orthorhombic Ge4 Y1 Zr2 (Immm) / DFT-r2SCAN / formation energy per atom: -0.70 eV/atom
Zn2SnPbAs4 (Ama2) / DFT-r2SCAN / mean atomic volume: 26.0 Å3/atom
trigonal Ga2 Se1 Te1 (P-3m1), P-3m1-type order, 17% pairs of dissimilar atoms / r²SCAN0 (remark: doubtful: it includes the strain energy of another functional's geometry) / energy relative to the ordered P63mc structure: -0.083 meV per atom
trigonal C2 Ti3 (P-3m1) / DFT-r2SCAN / electronic density of states near the Fermi level (within about 0.2 eV): 0.645 states/eV per atom / Voigt–Reuss–Hill shear modulus: 61.08 GPa / Hill Young's modulus E$_H$: 163.0 GPa / elastic stiffness c11: 371.0 GPa / elastic stiffness c12: 112.8 GPa / elastic stiffness c13: 69.88 GPa
hashemite (barium chromate(VI)) / DFT-PBEsol (remark: doubtful: two programs disagree under PBEsol) / absorption index k at 193 nm: 1.615
B2 plutonium monosulphide / DFT-PBEsol (remark: without LO-TO splitting) / ω$_{max}$(Γ): 181 cm-1
TaCoRu (P63/mmc) / DFT-HSE06 / computed bandgap: 0.00 eV
YSeF (P63/mmc) / DFT-PBEsol / formation energy per atom: -2.87 eV/atom